We ran MACE-MPA-0 (machine-learned potential) on rhombohedral V4Cr [R-3m] and found that its bulk modulus B is 219 GPa.
When tetragonal ZrRuN [P4/nmm] is calculated with HSE, the bulk modulus B is 272 GPa.
We ran MACE-MPA-0 (machine-learned potential) on monoclinic NaIn2GaBr4 [P2/m] and found that its bulk modulus B is 18 GPa.
We ran GGA-PBEsol on rhombohedral Au2Cu2SnSb [R3m] and found that its bulk modulus B is 98 GPa.
We ran GGA-PBEsol on Sr2Ag2PAs [P-6m2] and found that its bulk modulus B is 60 GPa.
We ran GGA-PBEsol on cubic Mo6CuAl [Pm-3] and found that its bulk modulus B is 248 GPa.
When tetragonal HfTaMoRu [P4mm] is calculated with GGA-PBEsol, the bulk modulus B is 223 GPa.
When rhombohedral PdAuCu2 [R3m] is calculated with EAM (force field), the bulk modulus B is 151 GPa.
When orthorhombic SrPdZn2In [Imm2] is calculated with MACE-MPA-0 (machine-learned potential), the bulk modulus B is 44 GPa.
When CoNiW2Sb4 [P-3m1] is calculated with GGA-PBEsol, the bulk modulus B is 153 GPa.
When cubic HfZr3C [Pm-3m] is calculated with DFT-LDA, the bulk modulus B is 145 GPa.
We ran HSE06+D3(BJ) on monoclinic AgGaP2Se4S2 [C2] and found that its bulk modulus B is 36 GPa.
When tetragonal ordered GeAs0.5P0.5 [I4_1md] is calculated with GGA-PBEsol, the bulk modulus B is 80 GPa.
When monoclinic InScGe2O7 [C2] is calculated with SevenNet-0+D3(BJ) (machine-learned potential) (remark: doubtful: the cell is unstable against strain in DFT), the bulk modulus B is 136 GPa.
When tetragonal ScPd5Al4 [P4/mmm] is calculated with PET-OMat-S (machine-learned potential), the bulk modulus B is 137 GPa.
When tetragonal ZrNbGa2Sb2 [P4mm] is calculated with PET-OMat-S (machine-learned potential), the bulk modulus B is 94 GPa.